{"compound": "(112̄0) AlGaInAs₃ surface", "space_group": "P3m1", "system": "4.1 Å film", "method": "DFT (PBEsol)", "mean distance to the nearest neighbour [Å]": 2.443, "distance between the film's outermost nuclei [Å]": 2.853, "shortest distance between two atoms [Å]": 2.404}